Simulation summary

BaSrCu2Se2F2 (P4mm), Br on Se's site, site 1a at 0 0 0.5 / hybrid DFT (HSE06) / transition level above valence band (+1/-1): 2.16 eV / transition level below conduction band (+1/-1): 0.37 eV
Sr2SnSbAs (P21/m), (100) surface, ending in SnSb over Sr / r²SCAN+rVV10 / filled surface states above valence top: 0.11 eV / tensile surface stress averaged over directions: 0.3 N/m
orthorhombic YF3 (Pnma), (001) surface, ending in 2 F over F, from the bulk band edges / hybrid DFT (HSE06) / ionization energy: 10.09 eV
Cs2 F6 K1 V1 (R-3m), (01-12)-oriented surface, a half layer of Cs termination above F, from the bulk band edges / hybrid DFT (HSE06) / ionization energy: 4.26 eV